{"compound": "HfCu3S4", "space_group": "P-43m", "method": "AM05", "formation energy per atom [eV atom⁻¹]": -0.6}
{"compound": "Ag2CuSiS4", "space_group": "I-4, tetragonal", "method": "SevenNet-l3i5 (machine-learned potential)", "formation energy per atom [eV atom⁻¹]": -0.3}
{"compound": "Y2AuGe", "space_group": "Amm2, orthorhombic", "method": "HSE06", "formation energy per atom [eV atom⁻¹]": -1.0}
{"compound": "TaV4Mo3", "space_group": "P4/mmm, tetragonal", "method": "HSE06", "remark": "doubtful: it includes the strain energy of another functional's geometry", "formation energy per atom [eV atom⁻¹]": -0.1}
{"compound": "YAgNi", "space_group": "Imma, orthorhombic", "method": "HSE06", "remark": "doubtful: it relaxed to a cell whose proportions differ from the given one's by over 8%", "formation energy per atom [eV atom⁻¹]": -0.2}
{"compound": "TaZn2Al", "space_group": "P4/mmm", "method": "PET-OMAD-S (machine-learned potential)", "formation energy per atom [eV atom⁻¹]": -0.2}
{"compound": "TaMoGe2Si2", "space_group": "C2/m, monoclinic", "method": "SOGGA", "formation energy per atom [eV atom⁻¹]": -0.5}
{"compound": "HfNbZn6", "space_group": "P4/mmm, tetragonal", "method": "r²SCAN", "formation energy per atom [eV atom⁻¹]": -0.2}